compound; case; functional; remark; result
Ru(0001), with a quarter layer of O in hcp hollows (2×2); "surface Ru atom (bonded to 9 Ru, and to Xe of the adsorbate; 1.2 Å below the adsorbate-free surface's top heavy atom) beside reacted XeF2 (split into Xe (on Ru) and 2 × F (on Ru)), coverage 0.99 per nm²"; r²SCAN ΔSCF on r²SCAN+rVV10 geometries; "its lab check passed, but had no case like this; other products may be lower"; "Ru 3d5/2 BE (vs. E_F, one-point calibration to experiment) 279.56 eV; Ru 3d5/2 CLS relative to the substrate component -0.44 eV; ΔBE_initial(Ru 3d5/2) vs. substrate peak -0.40 eV; ΔBE_final(Ru 3d5/2) vs. substrate peak -0.04 eV"
clean (110)-oriented RuAl surface; "surface Ru atom (bonded to 6 Al and 4 Ru, and to Cl of the adsorbate; 0.1 Å above the adsorbate-free surface's top heavy atom; one of 3 alike) beside reacted GeCl4 (split into ClGe (on Ru) and 3 × Cl (on Al and Ru)), surface coverage 1.00 nm⁻²"; PBEsol ΔSCF on r²SCAN+rVV10 geometries; "its lab check passed, but had no case like this; its calibration, in a metal, may not carry over; other products may be lower"; Ru 3d5/2 BE (vs. E_F, one-point calibration to experiment) 278.71 eV